At the PBEsol (partly with r2SCAN force constants) + T-matrix and Boltzmann transport level, a substitutional Pd impurity at the Si site in 3C-SiC (charge +2, defect conc. 1E20 cm-3, w/o free-carrier scattering) (remark: the same calculation in r2SCAN missed its lab check on dopants that give free carriers; may not be converged in the phonon mesh; from a small supercell, whose images affect the defect strongly) shows a κ_L (300 K, defect mass perturbation only) of 203 W m⁻¹ K⁻¹. At the PBEsol (partly with r2SCAN force constants) + T-matrix and Boltzmann transport level, Sn on Zn's site in ZnInGaO4 (R3m) (ordered model, charge +2, no free-carrier scattering, 1e20 defects/cm³, averaged over directions) (remark: the same calculation in r2SCAN missed its lab check on dopants that give free carriers; the real, disordered material conducts heat much less well) shows a κ_L (300 K, defect mass perturbation only) of 21.1 W m⁻¹ K⁻¹. According to r2SCAN + T-matrix and Boltzmann transport, a substitutional Sc impurity at the Ga site in monoclinic Ga₂O₃ (octahedral Ga site, neutral charge state, defect concentration 1 × 10²⁰ cm⁻³, directionally averaged) (remark: this method missed its lab check) has a κ_L (300 K, defect mass perturbation only) of 18.5 W m⁻¹ K⁻¹ and a phonon thermal conductivity at room temperature with defect-induced force-constant changes but no mass difference of 18.1 W m⁻¹ K⁻¹. According to HSE06 (partly with r2SCAN force constants) + T-matrix and Boltzmann transport, interstitial Zn in C (Fd-3m) (charge -1, 1 unpaired electron, no free-carrier scattering) (remark: the same calculation in r2SCAN missed its lab check on dopants that give free carriers; leaves out scattering by the defect's spin or reorientation; rough, as it's largely extrapolated to long waves; from a small supercell, whose images affect the defect strongly) has a lattice part of the thermal conductivity at room temperature with 1 × 10²¹ defects per cm³ of 153 W m⁻¹ K⁻¹. According to HSE06 (partly with r2SCAN force constants) + T-matrix and Boltzmann transport, a substitutional Sn impurity at the Al site in AlN (charge +1, defect conc. 1E20 cm-3, w/o free-carrier scattering) (remark: the same calculation in r2SCAN missed its lab check on dopants that give free carriers; the defect's scattering is probably a little low) has a lattice thermal conductivity perpendicular to the c axis at room temperature of 136 W m⁻¹ K⁻¹ and a κ_L ∥ c at room temperature of 137 W m⁻¹ K⁻¹.